Formula  Symmetry  Case  Functional  Remark  ω_max(Γ) [cm⁻¹]
hcp silver  No. 194  +0.5% strain applied along the [0001] axis  EAM (force field)  without LO-TO splitting  163